## bare W(110) versus amorphous SiO2 with 4.1 OH per nm², initial uptake of HfCl4 after the inhibitor trichloro(propyl)silane (100 Pa; a layer with a one-molecule gap in each cell wherever it stays), precursor at 10 Pa
transition-state theory on rev-vdW-DF2//r2SCAN+rVV10 (no better than guessing on published processes) results
remark: this method missed its lab check on sticking probabilities; first steps on ideal surfaces, not a film's selectivity; one patch of a glass that a learned potential made; the slab has a lower form; this approach missed its lab check on selectivity; uptake on W(110) is rough
log10(R_W(110)/R_SiO$_{2}$) for uptake at 150 °C: 0.1
log10(R_W(110)/R_SiO$_{2}$) for uptake at 250 °C: 0.4